DFT results

NiSn4 [I4/mmm, no. 139], +1.2% biaxial strain in the (001) plane / MN15-L / electronic density of states near the Fermi level (within about 0.2 eV) 0.494 states/eV per atom
Nb2MoAu [Fm-3m, no. 225] / r2SCAN+SOC / electronic density of states near the Fermi level (within about 0.2 eV) 0.892 states/eV per atom / mean Fermi velocity ⟨vF⟩ 3.494 10⁵ m/s
Si5C [P3m1, no. 156] / vdW-DF / electronic density of states near the Fermi level (within about 0.2 eV) 0.043 states/eV per atom
Ca3Al [Pm-3m, no. 221] / r²SCAN (remark: doubtful) / electronic density of states near the Fermi level (within about 0.2 eV) 1.237 states/eV per atom
TiPt4Al3 [P4/mmm, no. 123], on the lattice of TiRh4Al3 / HSEsol / electronic density of states near the Fermi level (within about 0.2 eV) 0.360 states/eV per atom
AgCuSb2 [Amm2, no. 38] / PBEsol / electronic density of states near the Fermi level (within about 0.2 eV) 0.354 states/eV per atom / mean Fermi velocity ⟨vF⟩ 7.673 10⁵ m/s / ħω_p (directional average) 5.949 eV / orientation-averaged ρλ product 14.61 10⁻¹⁶ Ω m²
Pd4Se [P-42_1c, no. 114], +2.4% uniaxial strain along [001] / r²SCAN / electronic density of states near the Fermi level (within about 0.2 eV) 0.463 states/eV per atom / E(ε) − E(0) 2.033 meV atom⁻¹ / stress along the uniaxial loading direction (positive for tension) 1.602 GPa
V2CuGa [P4/mmm, no. 123] / LDA / electronic density of states near the Fermi level (within about 0.2 eV) 0.887 states/eV per atom / mean Fermi velocity ⟨vF⟩ 3.158 10⁵ m/s